First-principles data

Compound; Functional; Result
gas-phase formation of Ti(CH3O)3Br and HBr from Ti(CH3O)2Br2 and CH3OH by protonolysis; ωB97X-D3(BJ); "internuclear separation of the reacting Ti–Br bond in the first reactant 2.36 Å; Mayer bond order (MBO) of the reactive Ti–Br bond in the first reactant 1.02; net charge on the Ti atom in reactant 1 by Hirshfeld partitioning 0.49 e; length of the reacting H–O bond in the second reactant 0.96 Å; Mayer bond order in reactant 2 of the H–O bond involved in the reaction 0.98"
gas-phase formation of Ti(NH2)3Br and HBr from Ti(NH2)2Br2 and NH3 by protonolysis; ωB97X-D3(BJ); "internuclear separation of the reacting Ti–Br bond in the first reactant 2.36 Å; Mayer bond order (MBO) of the reactive Ti–Br bond in the first reactant 1.04; net charge on the Ti atom in reactant 1 by Hirshfeld partitioning 0.46 e; length of the reacting H–N bond in the second reactant 1.01 Å; Mayer bond order in reactant 2 of the H–N bond involved in the reaction 1.00"